First-principles data

LAK on r²SCAN geometries gives an In atom (neighbours O at 2.04, 2.07, 2.12 and 2.17 Å; nearest metal Zn at 2.95 Å; 2.57 Å from the defect) at an O vacancy (charge +1; the missing O was bonded to 4 In; nearest metals In at 2.0 Å, In at 2.3 Å, In at 2.4 Å, In at 2.6 Å and In at 3.7 Å) in amorphous multicomponent oxide with In, Ga and Zn cations in a mole ratio of 5:1:3 (remark: not checked against measurements; a learned potential made the glass; it may ionize in a larger cell; the isotropic part lacks core polarization; this form is never the stable one in HSE06) a ¹¹⁵In Fermi contact hyperfine coupling of 38.2 MHz, a ¹¹⁵In hyperfine coupling tensor principal component (smallest in magnitude) of 36.3 MHz, a middle eigenvalue of the In-115 hyperfine matrix (ordered by magnitude) of 36.7 MHz and a largest-magnitude eigenvalue of the In-115 hyperfine matrix of 41.7 MHz.
HSE06 on r²SCAN geometries predicts that an In atom (neighbours O at 2.07, 2.11, 2.12, 2.15 and 2.24 Å; nearest metal Zn at 3.02 Å; 4.77 Å from the defect) at an O vacancy (charge +1; the missing O was bonded to 1 In and 3 Ga; nearest metals Ga at 2.0 Å, Ga at 2.3 Å, Ga at 2.4 Å, In at 2.5 Å and Ga at 3.7 Å) in amorphous InGaZnO4 (remark: not checked against measurements; a learned potential made the glass; it may ionize in a larger cell; this method's Ga and In couplings were 30 to 70% too small in two measured radicals; the isotropic part lacks core polarization; this form is never the stable one in HSE06) has a ¹¹⁵In Fermi contact hyperfine coupling of 279 MHz, a ¹¹⁵In hyperfine coupling tensor principal component (smallest in magnitude) of 277 MHz, a middle eigenvalue of the In-115 hyperfine matrix (ordered by magnitude) of 277 MHz and a largest-magnitude eigenvalue of the In-115 hyperfine matrix of 285 MHz.
HSE06 on r²SCAN geometries gives an In atom (neighbours O at 2.12, 2.12, 2.13, 2.17, 2.39 and 2.47 Å; nearest metal Ga at 3.19 Å; 4.44 Å from the defect) at an O vacancy (charge +1; the missing O was bonded to 3 Ga; nearest metals Ga at 1.6 Å, Ga at 1.9 Å, Ga at 2.2 Å, In at 3.2 Å and Ga at 3.7 Å) in amorphous In-Ga-O with In:Ga = 1:2 (remark: not checked against measurements; a learned potential made the glass; this method's Ga and In couplings were 30 to 70% too small in two measured radicals; the isotropic part lacks core polarization; this form is never the stable one in HSE06) a ¹¹⁵In Fermi contact hyperfine coupling of 143 MHz, a ¹¹⁵In hyperfine coupling tensor principal component (smallest in magnitude) of 139 MHz, a middle eigenvalue of the In-115 hyperfine matrix (ordered by magnitude) of 139 MHz and a largest-magnitude eigenvalue of the In-115 hyperfine matrix of 151 MHz.
LAK on r²SCAN geometries predicts that an In atom (neighbours O at 2.06, 2.08, 2.12, 2.27 and 2.50 Å; nearest metal In at 3.19 Å; 2.26 Å from the defect) at an O vacancy (charge +1; the missing O was bonded to 3 In and 1 Zn; nearest metals In at 2.0 Å, In at 2.3 Å, Zn at 2.4 Å, In at 2.4 Å and Zn at 3.2 Å) in amorphous multicomponent oxide with In, Ga and Zn cations in a mole ratio of 4:1:1 (remark: not checked against measurements; a learned potential made the glass; it may ionize in a larger cell; the isotropic part lacks core polarization; this form is never the stable one in HSE06) has a ¹¹⁵In Fermi contact hyperfine coupling of 317 MHz, a ¹¹⁵In hyperfine coupling tensor principal component (smallest in magnitude) of 306 MHz, a middle eigenvalue of the In-115 hyperfine matrix (ordered by magnitude) of 308 MHz and a largest-magnitude eigenvalue of the In-115 hyperfine matrix of 338 MHz.
HSE06 on r²SCAN geometries gives an In atom (neighbours O at 2.09, 2.12, 2.18, 2.23 and 2.28 Å; nearest metal Ga at 3.13 Å; 6.49 Å from the defect) at an O vacancy holding one H (charge 0; as H on metal; the missing O was bonded to 3 Ga; nearest metals Ga at 1.7 Å, Ga at 1.8 Å, Ga at 2.2 Å, Ga at 3.4 Å and Ga at 3.5 Å) in amorphous In-Ga-O with In:Ga = 1:5 (remark: not checked against measurements; a learned potential made the glass; it may ionize in a larger cell; this method's Ga and In couplings were 30 to 70% too small in two measured radicals; the isotropic part lacks core polarization; this form is never the stable one in HSE06) a ¹¹⁵In Fermi contact hyperfine coupling of 159 MHz, a ¹¹⁵In hyperfine coupling tensor principal component (smallest in magnitude) of 158 MHz, a middle eigenvalue of the In-115 hyperfine matrix (ordered by magnitude) of 158 MHz and a largest-magnitude eigenvalue of the In-115 hyperfine matrix of 161 MHz.
LAK on r²SCAN geometries gives an In atom (neighbours O at 2.05, 2.15, 2.15, 2.26, 2.31 and 2.36 Å; nearest metal Zn at 3.02 Å; 5.19 Å from the defect) at an O vacancy (charge +1; the missing O was bonded to 1 In and 2 Zn; nearest metals Zn at 1.9 Å, In at 2.0 Å, Zn at 2.4 Å, Zn at 2.8 Å and In at 3.4 Å) in amorphous multicomponent oxide with In, Ga and Zn cations in a mole ratio of 1:1:2 (remark: not checked against measurements; a learned potential made the glass; the isotropic part lacks core polarization; this form is never the stable one in HSE06) a ¹¹⁵In Fermi contact hyperfine coupling of 119 MHz, a ¹¹⁵In hyperfine coupling tensor principal component (smallest in magnitude) of 116 MHz, a middle eigenvalue of the In-115 hyperfine matrix (ordered by magnitude) of 116 MHz and a largest-magnitude eigenvalue of the In-115 hyperfine matrix of 125 MHz.
LAK on r²SCAN geometries predicts that an In atom (neighbours O at 2.12, 2.15, 2.15, 2.17 and 2.34 Å; nearest metal In at 3.13 Å; 2.12 Å from the defect) with the most spin in its sphere at an O vacancy (charge +1; the missing O was bonded to 3 In and 1 Zn; nearest metals In at 2.1 Å, In at 2.3 Å, Zn at 2.6 Å, In at 2.7 Å and Zn at 2.9 Å) in amorphous multicomponent oxide with In, Ga and Zn cations in a mole ratio of 3:1:1 (remark: not checked against measurements; a learned potential made the glass; it may ionize in a larger cell; the isotropic part lacks core polarization; this form is never the stable one in HSE06) has a ¹¹⁵In Fermi contact hyperfine coupling of 1432 MHz, a ¹¹⁵In hyperfine coupling tensor principal component (smallest in magnitude) of 1394 MHz, a middle eigenvalue of the In-115 hyperfine matrix (ordered by magnitude) of 1397 MHz and a largest-magnitude eigenvalue of the In-115 hyperfine matrix of 1505 MHz.
LAK on r²SCAN geometries gives an In atom (neighbours O at 2.04, 2.05, 2.10 and 2.28 Å; nearest metal Ga at 3.07 Å; 2.33 Å from the defect) at an O vacancy holding one H (charge 0; as H on metal; the missing O was bonded to 3 In and 1 Ga; nearest metals In at 1.6 Å, Ga at 2.2 Å, In at 2.3 Å, In at 3.3 Å and Ga at 3.6 Å) in amorphous In-Ga-O with In:Ga = 1:1 (remark: not checked against measurements; a learned potential made the glass; the isotropic part lacks core polarization; this form is never the stable one in HSE06) a ¹¹⁵In Fermi contact hyperfine coupling of 655 MHz, a ¹¹⁵In hyperfine coupling tensor principal component (smallest in magnitude) of 605 MHz, a middle eigenvalue of the In-115 hyperfine matrix (ordered by magnitude) of 609 MHz and a largest-magnitude eigenvalue of the In-115 hyperfine matrix of 752 MHz.
LAK on r²SCAN geometries gives an In atom (neighbours O at 2.07, 2.09, 2.13, 2.21 and 2.39 Å; nearest metal In at 3.27 Å; 2.24 Å from the defect) at an O vacancy (charge +1; the missing O was bonded to 4 In; nearest metals In at 1.7 Å, In at 2.2 Å, In at 2.3 Å, In at 2.4 Å and Zn at 3.7 Å) in amorphous multicomponent oxide with In, Ga and Zn cations in a mole ratio of 5:1:6 (remark: not checked against measurements; a learned potential made the glass; it may ionize in a larger cell; the isotropic part lacks core polarization; this form is never the stable one in HSE06) a ¹¹⁵In Fermi contact hyperfine coupling of 337 MHz, a ¹¹⁵In hyperfine coupling tensor principal component (smallest in magnitude) of 329 MHz, a middle eigenvalue of the In-115 hyperfine matrix (ordered by magnitude) of 331 MHz and a largest-magnitude eigenvalue of the In-115 hyperfine matrix of 350 MHz.
LAK on r²SCAN geometries predicts that an In atom (neighbours O at 2.08, 2.08, 2.14, 2.31 and 2.31 Å; nearest metal Zn at 3.17 Å; 4.2 Å from the defect) at an O vacancy (charge +1; the missing O was bonded to 2 In and 2 Zn; nearest metals In at 1.9 Å, In at 2.3 Å, Zn at 2.3 Å, Zn at 2.4 Å and Zn at 3.4 Å) in amorphous multicomponent oxide with In, Ga and Zn cations in a mole ratio of 1:3:2 (remark: not checked against measurements; a learned potential made the glass; the isotropic part lacks core polarization; this form is never the stable one in HSE06) has a ¹¹⁵In Fermi contact hyperfine coupling of 369 MHz, a ¹¹⁵In hyperfine coupling tensor principal component (smallest in magnitude) of 364 MHz, a middle eigenvalue of the In-115 hyperfine matrix (ordered by magnitude) of 364 MHz and a largest-magnitude eigenvalue of the In-115 hyperfine matrix of 379 MHz.
HSE06 on r²SCAN geometries gives an In atom (neighbours O at 2.11, 2.11, 2.12, 2.20 and 2.24 Å; nearest metal Zn at 3.10 Å; 8.13 Å from the defect) at an O vacancy (charge +1; the missing O was bonded to 1 In and 2 Zn; nearest metals In at 2.0 Å, Zn at 2.5 Å, Zn at 2.9 Å, Zn at 2.9 Å and Zn at 3.0 Å) in amorphous In-Ga-Zn oxide (In:Ga:Zn = 1:3:6) (remark: not checked against measurements; a learned potential made the glass; it may ionize in a larger cell; this method's Ga and In couplings were 30 to 70% too small in two measured radicals; the isotropic part lacks core polarization; this form is never the stable one in HSE06) a ¹¹⁵In Fermi contact hyperfine coupling of 28.6 MHz, a ¹¹⁵In hyperfine coupling tensor principal component (smallest in magnitude) of 28.2 MHz, a middle eigenvalue of the In-115 hyperfine matrix (ordered by magnitude) of 28.3 MHz and a largest-magnitude eigenvalue of the In-115 hyperfine matrix of 29.2 MHz.
HSE06 on r²SCAN geometries gives an In atom (neighbours O at 2.11, 2.12, 2.17, 2.20 and 2.21 Å; nearest metal Ga at 3.10 Å; 4.76 Å from the defect) at an O vacancy holding one H (charge 0; as H on metal; the missing O was bonded to 1 In, 1 Ga and 1 Zn; nearest metals Zn at 2.0 Å, Ga at 2.2 Å, In at 2.2 Å, Ga at 3.0 Å and Zn at 3.5 Å) in amorphous multicomponent oxide with In, Ga and Zn cations in a mole ratio of 2:1:1 (remark: not checked against measurements; a learned potential made the glass; the structure isn't a minimum in HSE06; it may ionize in a larger cell; this method's Ga and In couplings were 30 to 70% too small in two measured radicals; the isotropic part lacks core polarization; this form is never the stable one in HSE06) a ¹¹⁵In Fermi contact hyperfine coupling of 148 MHz, a ¹¹⁵In hyperfine coupling tensor principal component (smallest in magnitude) of 135 MHz, a middle eigenvalue of the In-115 hyperfine matrix (ordered by magnitude) of 135 MHz and a largest-magnitude eigenvalue of the In-115 hyperfine matrix of 172 MHz.
HSE06 on r²SCAN geometries gives an In atom (neighbours O at 2.10, 2.11, 2.18, 2.22 and 2.34 Å; nearest metal Zn at 3.01 Å; 6.63 Å from the defect) at an O vacancy (charge +1; the missing O was bonded to 2 In and 2 Zn; nearest metals Zn at 2.0 Å, In at 2.3 Å, Zn at 2.5 Å, In at 2.9 Å and Zn at 3.3 Å) in amorphous In-Zn-O with In:Zn = 1:5 (remark: not checked against measurements; a learned potential made the glass; it may ionize in a larger cell; this method's Ga and In couplings were 30 to 70% too small in two measured radicals; the isotropic part lacks core polarization; this form is never the stable one in HSE06) a ¹¹⁵In Fermi contact hyperfine coupling of 86.0 MHz, a ¹¹⁵In hyperfine coupling tensor principal component (smallest in magnitude) of 86.0 MHz, a middle eigenvalue of the In-115 hyperfine matrix (ordered by magnitude) of 86.0 MHz and a largest-magnitude eigenvalue of the In-115 hyperfine matrix of 87.0 MHz.
LAK on r²SCAN geometries gives an In atom (neighbours O at 2.11, 2.13, 2.14 and 2.22 Å; nearest metal Ga at 3.14 Å; 1.69 Å from the defect) with the most spin in its sphere at an O vacancy holding one H (charge 0; as H on metal; the missing O was bonded to 1 In, 1 Ga and 2 Zn; nearest metals In at 1.7 Å, In at 2.2 Å, In at 2.3 Å, Zn at 2.9 Å and Ga at 3.4 Å) in amorphous multicomponent oxide with In, Ga and Zn cations in a mole ratio of 4:2:3 (remark: not checked against measurements; a learned potential made the glass; the isotropic part lacks core polarization; this form is never the stable one in HSE06) a ¹¹⁵In Fermi contact hyperfine coupling of 2249 MHz, a ¹¹⁵In hyperfine coupling tensor principal component (smallest in magnitude) of 2160 MHz, a middle eigenvalue of the In-115 hyperfine matrix (ordered by magnitude) of 2163 MHz and a largest-magnitude eigenvalue of the In-115 hyperfine matrix of 2425 MHz.
LAK on r²SCAN geometries gives an In atom (neighbours O at 2.11, 2.16, 2.16, 2.17, 2.28 and 2.39 Å; nearest metal Ga at 3.06 Å; 2.95 Å from the defect) at interstitial H (charge 0; as H on metal; nearest metals Zn at 1.7 Å, Ga at 1.9 Å, In at 2.9 Å, Ga at 3.1 Å and In at 3.1 Å) in amorphous In-Ga-Zn oxide (In:Ga:Zn = 2:2:1) (remark: a learned potential made the glass; the structure isn't a minimum in HSE06; the isotropic part lacks core polarization; this form is never the stable one in HSE06) a ¹¹⁵In Fermi contact hyperfine coupling of -46.2 MHz, a ¹¹⁵In hyperfine coupling tensor principal component (smallest in magnitude) of -45.3 MHz, a middle eigenvalue of the In-115 hyperfine matrix (ordered by magnitude) of -45.3 MHz and a largest-magnitude eigenvalue of the In-115 hyperfine matrix of -48.1 MHz.
r²SCAN gives an In atom (neighbours O at 2.12, 2.28, 2.28, 2.33 and 2.42 Å; nearest metal Ga at 2.97 Å; 2.02 Å from the defect) with the most spin in its sphere at an O vacancy (charge +1; the missing O was bonded to 4 In; nearest metals In at 2.0 Å, In at 2.2 Å, In at 2.3 Å, In at 3.0 Å and Ga at 3.2 Å) in amorphous In-Ga-O with In:Ga = 3:1 (remark: not checked against measurements; a learned potential made the glass; it may ionize in a larger cell; this method's Ga and In couplings were 30 to 70% too small in two measured radicals; the isotropic part lacks core polarization; this form is never the stable one in HSE06) a ¹¹⁵In Fermi contact hyperfine coupling of 5305 MHz, a ¹¹⁵In hyperfine coupling tensor principal component (smallest in magnitude) of 5241 MHz, a middle eigenvalue of the In-115 hyperfine matrix (ordered by magnitude) of 5243 MHz and a largest-magnitude eigenvalue of the In-115 hyperfine matrix of 5430 MHz.
HSE06 on r²SCAN geometries gives an In atom (neighbours O at 2.11, 2.14, 2.15, 2.18 and 2.20 Å; nearest metal In at 3.13 Å; 2.02 Å from the defect) at an O vacancy (charge +1; the missing O was bonded to 3 In; nearest metals In at 2.0 Å, In at 2.0 Å, In at 2.2 Å, Ga at 3.5 Å and Zn at 3.7 Å) in amorphous multicomponent oxide with In, Ga and Zn cations in a mole ratio of 3:1:2 (remark: not checked against measurements; a learned potential made the glass; this method's Ga and In couplings were 30 to 70% too small in two measured radicals; the isotropic part lacks core polarization; this form is never the stable one in HSE06) a ¹¹⁵In Fermi contact hyperfine coupling of 839 MHz, a ¹¹⁵In hyperfine coupling tensor principal component (smallest in magnitude) of 801 MHz, a middle eigenvalue of the In-115 hyperfine matrix (ordered by magnitude) of 805 MHz and a largest-magnitude eigenvalue of the In-115 hyperfine matrix of 911 MHz.
LAK on r²SCAN geometries gives an In atom (neighbours O at 2.07, 2.08, 2.10, 2.15 and 2.19 Å; nearest metal Ga at 2.86 Å; 2.41 Å from the defect) at an O vacancy (charge +1; the missing O was bonded to 1 In and 3 Zn; nearest metals Zn at 1.7 Å, Zn at 1.7 Å, Zn at 1.9 Å, In at 2.4 Å and Ga at 3.6 Å) in amorphous multicomponent oxide with In, Ga and Zn cations in a mole ratio of 1:1:4 (remark: not checked against measurements; a learned potential made the glass; the isotropic part lacks core polarization; this form is never the stable one in HSE06) a ¹¹⁵In Fermi contact hyperfine coupling of -63.4 MHz, a ¹¹⁵In hyperfine coupling tensor principal component (smallest in magnitude) of -58.7 MHz, a middle eigenvalue of the In-115 hyperfine matrix (ordered by magnitude) of -65.4 MHz and a largest-magnitude eigenvalue of the In-115 hyperfine matrix of -66.2 MHz.
r²SCAN gives an In atom (neighbours O at 2.09, 2.14, 2.15, 2.17, 2.21 and 2.27 Å; nearest metal Ga at 3.00 Å; 5.32 Å from the defect) at an O vacancy holding one H (charge 0; as H on metal; the missing O was bonded to 2 Ga and 1 Zn; nearest metals Ga at 1.8 Å, Ga at 2.0 Å, Zn at 2.1 Å, Ga at 2.9 Å and Ga at 3.6 Å) in amorphous multicomponent oxide with In, Ga and Zn cations in a mole ratio of 1:4:1 (remark: not checked against measurements; a learned potential made the glass; it may ionize in a larger cell; this method's Ga and In couplings were 30 to 70% too small in two measured radicals; the isotropic part lacks core polarization; this form is never the stable one in HSE06) a ¹¹⁵In Fermi contact hyperfine coupling of 146 MHz, a ¹¹⁵In hyperfine coupling tensor principal component (smallest in magnitude) of 145 MHz, a middle eigenvalue of the In-115 hyperfine matrix (ordered by magnitude) of 145 MHz and a largest-magnitude eigenvalue of the In-115 hyperfine matrix of 150 MHz.
LAK on r²SCAN geometries gives an In atom (neighbours O at 2.08, 2.12, 2.19, 2.21, 2.37 and 2.61 Å; nearest metal Zn at 2.96 Å; 5.15 Å from the defect) at an O vacancy (charge +1; the missing O was bonded to 3 In and 1 Zn; nearest metals In at 2.1 Å, In at 2.5 Å, Zn at 2.6 Å, In at 2.9 Å and Zn at 3.4 Å) in amorphous In-Zn oxide (In:Zn = 1:1) (remark: not checked against measurements; a learned potential made the glass; it may ionize in a larger cell; the isotropic part lacks core polarization; this form is never the stable one in HSE06) a ¹¹⁵In Fermi contact hyperfine coupling of 175 MHz, a ¹¹⁵In hyperfine coupling tensor principal component (smallest in magnitude) of 169 MHz, a middle eigenvalue of the In-115 hyperfine matrix (ordered by magnitude) of 170 MHz and a largest-magnitude eigenvalue of the In-115 hyperfine matrix of 185 MHz.